GGA-PBEsol gives WCrO6 (space group P4/mmm) a ρ of 5.412 g/cm3, a nearest-neighbor distance averaged over all atoms of 1.832 Å, a length of lattice vector a of 3.719 Å, a lattice parameter c of 7.360 Å and a mean bond length between the Cr site and its 6 nearest neighbours of 1.835 Å.